Compound & Symmetry & Functional & Incompressibility [GPa] \\
\hline
Ca$_3$La$_3$In$_2$ & #166 & r2SCAN & 33 \\